First-principles data

orthorhombic Al3 Nb1 Ti2 (space group Cmmm) by r2SCAN => bulk modulus 132 GPa
tetragonal Hf4 Ru5 Si1 (space group P4/mmm) by r2SCAN => bulk modulus 219 GPa